Simulation summary

- L21 MnNi2Al: TPSS density of states within about 0.2 eV of the Fermi level 0.665 states/eV per atom, mean Fermi velocity 4.342 10⁵ m/s, spin polarisation near the Fermi level -36.36 %, largest spin moment on one atom 3.393 μB
- Hf2TaNbGe2 [P-4m2]: PBEsol resistivity times mean free path, ρλ (in the basal plane) 15.70 10⁻¹⁶ Ω m², resistivity times mean free path, ρλ (along c) 29.88 10⁻¹⁶ Ω m², Poisson's ratio (Hill average) 0.353
- MgScCu2 [P6_3/mmc, #194]: optB88-vdW computed band gap 0.00 eV
- Hf2TiZr6Ag3 [Cmmm, #65], +1.5% biaxial strain in the (001) plane: AM05 density of states within about 0.4 eV of the Fermi level 0.910 states/eV per atom
- Ba2Zn [I4/mcm, #140]: r2SCAN (remark: without LO-TO splitting) top optical phonon 97 cm-1
- Se [P2_1, #4]: rVV10 lattice constant a 4.223 Å, lattice constant b 6.401 Å, lattice constant c 4.235 Å, density 4.583 g/cm³, mean distance to the nearest neighbour 2.423 Å, β of the conventional cell 90.26 °; vs experiment: Se (γ): density = 4.82 g/cm³
- B3As2N [Cmc2_1, #36]: GLLB-SC hole mass (harmonic mean over directions) 0.441 m_e
- alpha′-Ag3In [Pm-3m, #221], +2.25% shear strain between [001] and [110]: r2SCAN+SOC (remark: doubtful) energy relative to the unstrained cell 0.214 meV/atom
- Zr3AgZn2 [P4/mmm, #123]: HSE06 computed band gap 0.00 eV
- V3Cr2W7 [Immm]: HSE06 computed band gap 0.00 eV
- Cr3Si [Fm-3m, #225], +1.6% uniaxial strain along [001]: r2SCAN-L (remark: doubtful) density of states within about 0.2 eV of the Fermi level 0.503 states/eV per atom, mean Fermi velocity 2.736 10⁵ m/s, spin polarisation near the Fermi level -85.06 %, largest spin moment on one atom 1.648 μB, energy relative to the unstrained cell 1.446 meV/atom, uniaxial stress, positive in tension 3.248 GPa
- MgBeZnSe3 [P3m1, #156]: PBEsol (remark: without LO-TO splitting) top optical phonon 516 cm-1
- CdHgZn4S2Te4 [C222, #21]: r2SCAN+D3(BJ) (remark: doubtful: it includes the strain energy of another functional's geometry) energy of formation -0.54 eV/atom
- C40 CrSi2, -1% biaxial strain in the (0001) plane: r2SCAN energy relative to the unstrained cell 3.495 meV/atom, mean in-plane stress, positive in tension -4.947 GPa
- NaBO2 [I-42d, #122]: r2SCAN mean electron mass 0.55 m_e
- In3PAsSb [C222_1, #20]: PBEsol volume 29.1 Å³/atom
- cubic AlSb, -3% uniaxial strain along [111]: GLLB-SC computed band gap 1.64 eV; vs experiment: unstrained AlSb (sphalerite, F-43m): band gap = 1.58 eV (300 K, indirect)
- Hg2MgSTe2 [Cm, #8]: r2SCAN mean distance from the Mg site to its first shell of neighbours 2.427 Å
- Cu3Sn [P6_3/mmc, #194]: r2SCAN (remark: without LO-TO splitting) top optical phonon 224 cm-1
- Ba3Ga2WO9 [P-3m1, #164]: LDA computed smallest direct gap 2.570 eV
- Sc3AsS2 [Immm, #71]: LDA volume 17.4 Å³/atom
- B5N2P2As [I-4m2, #119]: MACE-MPA-0 (machine-learned potential) shear modulus (Hill average) 105.7 GPa, Young's modulus (Hill average) 267.4 GPa, elastic constant C11 325.9 GPa, elastic constant C12 80.85 GPa, elastic constant C13 153.6 GPa, elastic constant C33 285.6 GPa
- FeSb2 [I4/mcm, #140]: LDA net moment 0.72 μB/atom
- CuNiGe4 [R-3m]: SevenNet-l3i5 (machine-learned potential) lowest optical phonon at the zone centre (negative if imaginary) 40.28 cm⁻¹
- CsRb2PF6 [R3, #146]: PBEsol (remark: without LO-TO splitting) top optical phonon 630 cm-1
- V2S5 [P2_1/m, #11], +1% biaxial strain in the (001) plane: HSE06+D3(BJ) computed smallest direct gap 0.572 eV, energy relative to the unstrained cell 1.502 meV/atom, mean in-plane stress, positive in tension 1.190 GPa
- TiWMoSi6 [Fmm2, #42]: PBEsol elastic Debye temperature 673.6 K
- W8Al3C [P422, #89]: r2SCAN lowest optical phonon at the zone centre (negative if imaginary) 78.92 cm⁻¹
- Ga2SiSe [I-42d]: PBEsol elastic Debye temperature 319.6 K
- K5CuSbAs [R3m, #160]: PBEsol energy of formation -0.33 eV/atom
- Sr4TeSe3 [R-3m], on the lattice of Ba4TeSe3: HSE06 computed smallest direct gap 2.670 eV
- FrCsPb2F6 [Fm-3m, #225], -1.6% biaxial strain in the (111) plane: HSE06 lattice constant a 9.716 Å, density 6.410 g/cm³, mean distance to the nearest neighbour 2.622 Å, shortest distance from Pb to its first shell of neighbours 2.429 Å, longest distance from Pb to its first shell of neighbours 2.429 Å, strain normal to the (111) plane 1.960 %